* SiCl$_{2}$ adsorbed on C-precovered (8.9 nm⁻²) Si-terminated Mo$_{3}$Si(110), 1.35 nm² surface supercell: rev-vdW-DF2 (remark: the surface itself rearranges; an adsorbed state may be short-lived; may include a further rebuilding of the surface) d$_{min}$(Cl–Mo), adsorbate Cl to surface Mo 2.63 Å, nearest-neighbour distance from adsorbate Si to surface Si 2.39 Å, d$_{min}$(Si–Mo), adsorbate Si to surface Mo 2.53 Å, longest intra-adsorbate Cl-Si bond length 2.22 Å